First-principles data

Compound; Symmetry; Case; Theory; Result
Nb3Co; Pm-3n, #223; point defect Rh_Co, substituted fraction x = 1/8; r²SCAN+rVV10; mean density of states in a window of roughly ±0.4 eV centred on EF 0.921 states/eV per atom
Ba3LaAg4; P4/mmm, #123; neutral point defect Ba_La, 32 atoms/cell; r²SCAN+rVV10; mean density of states in a window of roughly ±0.4 eV centred on EF 0.798 states/eV per atom
ZrAuGa; Pnma, #62; -; SOGGA; mean density of states in a window of roughly ±0.4 eV centred on EF 0.412 states/eV per atom
CrIr5; Amm2, #38; neutral point defect V_Ir (site 2 of 5), 36 atoms/cell; r2SCAN; mean density of states in a window of roughly ±0.4 eV centred on EF 0.896 states/eV per atom
Ba3Cu4Sb4; C2/m, #12; -; PBEsol; "mean density of states in a window of roughly ±0.4 eV centred on EF 0.257 states/eV per atom; VRH shear modulus G 30.41 GPa; isotropic Young's modulus in the Voigt–Reuss–Hill (VRH) scheme 77.09 GPa; Poisson's ratio νH in the Hill approximation 0.267; speed of sound (longitudinal, polycrystalline) 3.754 km/s; speed of sound (shear waves, polycrystal) 2.115 km/s"
TiMnTe4; P-3m1, #164; point defect Nb_Ti, substituted fraction x = 1/4; r²SCAN+rVV10; "mean density of states in a window of roughly ±0.4 eV centred on EF 0.500 states/eV per atom; degree of spin polarisation around EF 35.35 %; largest atomic spin magnetic moment 3.630 Bohr magnetons"
Co3NiCu4; P3m1, #156; point defect Mn_Co (site 1 of 3), x_Mn = 16.7%; PBEsol; "mean density of states in a window of roughly ±0.4 eV centred on EF 1.004 states/eV per atom; degree of spin polarisation around EF -42.82 %; total magnetization of the cell 8.936 Bohr magnetons; largest atomic spin magnetic moment 1.595 Bohr magnetons"
TiNbWRu; Pmmm, #47; -; r²SCAN+SOC; mean density of states in a window of roughly ±0.4 eV centred on EF 0.592 states/eV per atom